Simulation summary

r2SCAN+rVV10 run on (111) facet of CdF2, top Cd atom (originally bonded to 7 F) carrying 2 Cl (the surface has 2 F fewer), 1.50 nm² cell finished: Bader net atomic charge (NAC) of Cd = 1.43 e, Q_Bader(ligands, total) = -1.20 e, Cd atom outward displacement = 0.04 angstrom, shortest cadmium–surface bond length = 2.30 angstrom, no. of Cd-surface bonds left = 5